First-principles data

Formula & Symmetry & Case & Functional & Workfunction [eV] \\
\hline
Co1 Nb2 Si2 & C2/m & (100) surface, 8.4 Å thick & PBEsol & 4.11 \\